According to r2SCAN on HSE06 geometries, the Os_{Zr} defect in baddeleyite (ZrO2) (charge -3, spin 1/2, about C1 symmetry, nucleus: Zr with 7 O at 2.10 to 2.25 Å, 2.9 Å from the atom with the most spin) (remark: not checked against measurements; this charge is never the stable one) has a quadrupolar coupling constant of ⁹¹Zr of -27.5 MHz.
At the r2SCAN on HSE06 geometries level, the H_{i}–F_{O} complex in ZrSiO4 (I41/amd) (charge -1, spin 1/2, about C1 symmetry, nucleus: Zr with 7 O at 2.19 to 2.35 Å and 1 F at 2.30 Å, with the most spin) (remark: not checked against measurements) shows a quadrupolar coupling constant of ⁹¹Zr of -39.9 MHz.